With r2SCAN, we obtain for C on Si's site next to interstitial H in 3C-SiC (F-43m) (3C polytype, charge 0, C3v symmetry, local vibrational mode: the 2nd highest of 5, a bend or wag of H across its bond to C, 2-fold degenerate) (remark: may lie within the host's longitudinal optical band) a ¹²C→¹³C isotope shift of the harmonic frequency for the defect's C atom of -1.0 cm^-1.

Calculations on the vacancy–sulfur complex (V_Ga–S_N) in wurtzite gallium mononitride (#186) (charge -1, C1 but nearly Cs symmetry, local vibrational mode: the highest of 4, in a phonon gap) with r2SCAN (remark: its lab check passed, but had no case like this) yield a Δω_harm (³²S → ³⁴S, defect S atom) of -3.8 cm^-1.

Calculations on the hydrogen–tantalum complex (H_i–Ta_Hf) in monoclinic hafnium(IV) oxide (#14) (charge -1, C1 symmetry, local vibrational mode: the 3rd highest of 3) with r2SCAN yield a change in harmonic vibrational frequency on ¹⁸O labelling of a neighbouring ¹⁶O atom of -5.1 cm^-1.